Calculated properties

Compound  System  Theory  Remark  Result
amorphous MoO3 with 4.1 OH per nm² (a model of molybdenum's native oxide) versus amorphous SiO2 with 4.1 OH per nm²  initial uptake of bis(cyclopentadienyl)ruthenium with no inhibitor, precursor at 10 Pa  transition-state theory on optB88-vdW//r2SCAN+rVV10 (no better than guessing on published processes)  r2SCAN+rVV10 missed its lab check on sticking probabilities; first steps on ideal surfaces, not a film's selectivity; one patch of a glass that a learned potential made; the limits are for a further step that takes 1 s or no time; the slab has a lower form; this approach missed its lab check on selectivity; uptake on oxidised Mo is rough  lower limit of log10 of the uptake rate on oxidised Mo over that on SiO2 (150 °C) 5.8; upper limit of log10 of the uptake rate on oxidised Mo over that on SiO2 (150 °C) 14.4
bare (0001) face of ruthenium  reaction [C3H4F3S]* + HfCl4 → Cl* + [C3H4F3S]HfCl3 at a full inhibitor layer of CF3C2H4SH (bound by CF3C2H4SH → C3H4SF3* + ½ H2; 5.7 per nm²), supercell area 1.57 nm², p_gas = 10 Pa  transition-state theory on r2SCAN+rVV10  not checked against measurements; an inhibitor lifts off the surface, over an unknown barrier; from a constrained structure, not a true saddle; includes a rearrangement of the surface; the top may be a constrained point on the way into the layer; with estimated vibrations  Arrhenius activation energy of the reaction from the adsorbed state (250 °C) 2.25 eV; log10 of the prefactor of the reaction from the adsorbed state in s⁻¹ (250 °C) 12.4; log10 of the rate constant of the reaction from the adsorbed state in s⁻¹ (250 °C) -9.4; log10 of the reaction probability per collision (250 °C) -23.7
clean TiN (100) facet  reaction C2F3O2* → C2F3O* + O* at a full inhibitor layer of CF3COOH (bound by CF3COOH → C2O2F3* + ½ H2; 5.6 per nm²), surface cell area 1.78 nm²  RPBE//r2SCAN+rVV10  r2SCAN+rVV10 missed its lab check on layers' densities and losses  activation barrier 2.90 eV
hydroxylated (-111) surface of monoclinic HfO2 with terminal and bridging OH coverages of 2.3 and 2.3 nm⁻², respectively  reaction O-[C3H9Si]* + Hf(NMe2)4 → O-Hf(NMe2)3* + [C3H9Si]NMe2 (Hf(NMe2)4 = tetrakis(dimethylamido)hafnium) at a full inhibitor layer of (dimethylamino)trimethylsilane (bound by SiMe3(NMe2) + H* → SiC3H9* + C2H7N; 3.1 per nm²), supercell area 1.31 nm², p_gas = 10 Pa  transition-state theory on ωB97M-V//r2SCAN+rVV10  not checked against measurements; from a constrained structure, not a true saddle; the final products' energy is unknown; with estimated vibrations  log10 of the net rate per site in s⁻¹, ignoring competing reactions (150 °C) -38.9; log10 of the net rate per site in s⁻¹, ignoring competing reactions (250 °C) -33.1; log10 of the net rate per site in s⁻¹, ignoring competing reactions (350 °C) -29.2
bare W(110)  reaction Hf(NMe2)4 → C8H23HfN4* + H* (by C-H scission; Hf(NMe2)4 = tetrakis(dimethylamido)hafnium) at a full inhibitor layer of pentanenitrile (bound by BuCN → C5H8N* + ½ H2; 2.7 per nm²), 1.48 nm² cell, gas at 10 Pa  transition-state theory on r2SCAN+rVV10  not checked against measurements; a product has no bond to the surface, and might desorb; assumes that the H is carried off; with estimated vibrations  log10 of the net rate per site in s⁻¹, ignoring competing reactions (150 °C) -8.0; log10 of the net rate per site in s⁻¹, ignoring competing reactions (250 °C) -7.8; log10 of the net rate per site in s⁻¹, ignoring competing reactions (350 °C) -7.6
β-Si3N4(0001) with a mixed termination of Si-H at 6.0 nm⁻² and NH at 6.0 nm⁻²  reaction N-H* + HfCp(NMe2)3 → N-Hf(C5H5)(NMe2)2* + HNMe2 (HfCp(NMe2)3 = (cyclopentadienyl)tris(dimethylamido)hafnium), surface cell area 1.50 nm²  HSE06-D3(BJ)//r2SCAN+rVV10  not checked against measurements; the gaseous product is hardly bound there  reaction energy (from the separated reactants to the adsorbed products) 0.25 eV
bare (0001) face of cobalt  dicobalt hexacarbonyl tert-butylacetylene adsorbed, surface cell area 1.47 nm²  RPBE//r2SCAN+rVV10  not checked against measurements  molecular adsorption energy (negative if bound) -0.64 eV
bare (111) face of platinum  reaction Hf(NMe2)4 → C8H23HfN4* + H* (by C-H scission; Hf(NMe2)4 = tetrakis(dimethylamido)hafnium) at a full inhibitor layer of pyridine (bound by pyridine → C5H4N* + ½ H2; 4.2 per nm²), less one molecule per cell,, supercell area 1.67 nm², p_gas = 10 Pa  transition-state theory on rev-vdW-DF2//r2SCAN+rVV10  not checked against measurements; with estimated vibrations  Arrhenius activation energy of the reaction from the adsorbed state (250 °C) 0.85 eV; log10 of the rate constant of the reaction from the adsorbed state in s⁻¹ (250 °C) 1.1; log10 of the reverse rate constant in s⁻¹ (250 °C) 5.8; log10 of the reaction probability per collision (250 °C) -12.6
disordered RuO2 layer on Ru(0001), with 3.8 OH per nm² (a model of ruthenium's native oxide)  reaction O-H* + Hf(NMe2)4 → O-Hf(NMe2)3* + HNMe2 (Hf(NMe2)4 = tetrakis(dimethylamido)hafnium) at a full inhibitor layer of acetylacetone (enol) (bound by Hacac + OH* → C5H7O2* + H2O; 2.5 per nm²), surface cell area 1.57 nm²  r2SCAN+rVV10  its electronic state is in doubt; one patch of a glass that a learned potential made  reacting H-N distance at the transition state 1.55 Å; reacting Hf-O distance at the transition state 4.10 Å; reacting O-H distance at the transition state 1.10 Å; reacting Hf-N distance at the transition state 2.22 Å
amorphous WO3 with 4.1 OH/nm² (model of the native oxide on W)  reaction [C2H5O]* + MoCl5 → Cl* + [C2H5O]MoCl4 at a full inhibitor layer of ethanol (bound by EtOH + OH* → C2H5O* + H2O; 3.4 per nm²), surface cell area 1.46 nm²  r2SCAN+rVV10  an unconfirmed saddle; one patch of a glass that a learned potential made  reacting Mo-O distance at the transition state 2.65 Å; reacting Cl-W distance at the transition state 3.38 Å; reacting Mo-Cl distance at the transition state 2.33 Å; reacting O-W distance at the transition state 1.98 Å
4H-SiC(0001) with each outermost Si atom capped by a single OH  reaction O-H* + Mo(PhEt)2 → O-Mo(PhEt)(PhEt·H)* (Mo(PhEt)2 = bis(ethylbenzene)molybdenum), supercell area 0.98 nm², p_gas = 10 Pa  transition-state theory on HSE06-D3(BJ)//r2SCAN+rVV10  r2SCAN+rVV10 missed its lab check on sticking probabilities; a lower path may exist; an electron probably moves on adsorption; crowded by its periodic images; on the hexagonally stacked one of this polytype's two terraces; with estimated vibrations  log10 of the rate constant of the reaction from the adsorbed state in s⁻¹ (250 °C) -11.7
bare TiC(100)  tetrakis(dimethylamido)hafnium adsorbed on a full inhibitor layer of butanethiol (bound by BuSH → C4H9S* + H*; 2.5 per nm²), less one molecule per cell,, 1.21 nm² cell  transition-state theory on r2SCAN+rVV10  not checked against measurements; crowded by its periodic images; with estimated vibrations  Arrhenius activation energy of molecular desorption (250 °C) 2.06 eV; log10 of the prefactor of molecular desorption in s⁻¹ (250 °C) 22.5; log10 of the rate constant of molecular desorption in s⁻¹ (150 °C) -2.2; log10 of the rate constant of molecular desorption in s⁻¹ (250 °C) 2.6; log10 of the rate constant of molecular desorption in s⁻¹ (350 °C) 5.7
a-SiO2 with a surface OH coverage of 4.1 per nm²  reaction O-[C3H9Si]* + Al(iBu)3 → O-Al(iBu)2* + [C3H9Si]iBu (Al(iBu)3 = triisobutylaluminium) at a full inhibitor layer of (dimethylamino)trimethylsilane (bound by SiMe3(NMe2) + H* → SiC3H9* + C2H7N; 2.8 per nm²), less one molecule per cell,, surface cell area 1.45 nm²  rev-vdW-DF2//r2SCAN+rVV10  not checked against measurements; includes a rearrangement of the surface; one patch of a glass that a learned potential made; the slab has a lower form  reaction energy (from the separated reactants to the adsorbed products) -0.74 eV; reaction energy (from the separated reactants to the separated products) -0.98 eV
Ge(100)-2×1:H, with a single H on every dimer atom  reaction Ge-H* + MoCl5 → Ge-Cl* + MoHCl4, supercell area 1.28 nm², p_gas = 10 Pa  transition-state theory on HSE06-D3(BJ)//r2SCAN+rVV10  r2SCAN+rVV10 missed its lab check on sticking probabilities; a lower path may exist; an electron probably moves on adsorption; its electronic state is in doubt; with estimated vibrations  log10 of the rate constant of the reaction from the adsorbed state in s⁻¹ (250 °C) 7.3
amorphous MoO3 with 4.1 OH per nm² (a model of molybdenum's native oxide)  reaction O-H* + MoCl5 → O-MoCl4* + HCl at a full inhibitor layer of pyridine (bound by pyridine → C5H4N* + H*; 2.0 per nm²), less one molecule per cell,, 1.46 nm² cell  HSE06-D3(BJ)//r2SCAN+rVV10  not checked against measurements; a structure isn't fully relaxed; one patch of a glass that a learned potential made  reaction energy (from the separated reactants to the separated products) -1.05 eV
bare (110) face of molybdenum  MoF6 adsorbed on a full inhibitor layer of acetic acid (bound by AcOH → C2H3O* + O* + ½ H2; 3.9 per nm²), surface cell area 1.54 nm²  transition-state theory on rev-vdW-DF2//r2SCAN+rVV10  not checked against measurements; the adsorbed precursor is ionized, so this holds only at about one per cell; with estimated vibrations  Arrhenius activation energy of molecular desorption (400 °C) 0.82 eV; log10 of the rate constant of molecular desorption in s⁻¹ (250 °C) 7.4; log10 of the rate constant of molecular desorption in s⁻¹ (400 °C) 9.2; log10 of the rate constant of molecular desorption in s⁻¹ (550 °C) 10.3